DFT results

Within r2SCAN, YMgPtAg [F-43m] is found to have an Y 4d orbital occupancy per atom of 2.4, a centroid of the occupied Y 4d PDOS (E_F = 0) of -2.59 eV, a Pt 5d orbital occupancy per atom of 9.2, a centroid of the occupied Pt 5d PDOS (E_F = 0) of -3.15 eV, an Ag 4d orbital occupancy per atom of 9.8 and a centroid of the occupied Ag 4d PDOS (E_F = 0) of -5.45 eV.